Computed values

crystal, case, functional, remark, bond distance of the new H-Ge bond in the product state [Å]
"otherwise clean Si0.5Ge0.5(001)-2×1, strained to the lattice of Si (−2.0%)", "reaction SnH2* → SnH* + H* (decomposition of an adsorbed fragment; the group's H moves to a surface Ge atom that is bonded to its site) bridging neighbouring atoms of two dimers in one row (Si and Si), 2.36 nm² cell", r2SCAN+rVV10, "a state with two lone dangling bonds may have a lower, spin-polarized form; one random arrangement of the alloy", 1.54